Computed values

Zr4Mg3LiN8 [P-4m2]
functional: r2SCAN
magnetic moment: 0.05 μB/atom

Co2NiPt [P42/mmc]
functional: r2SCAN
magnetic moment: 1.30 μB/atom

CrV [Fd-3m]
functional: r2SCAN
remark: the magnetic order is undecided
magnetic moment: 0.00 μB/atom

Sr10(AsO4)6(O2) [P-3]
functional: r2SCAN
magnetic moment: 0.00 μB/atom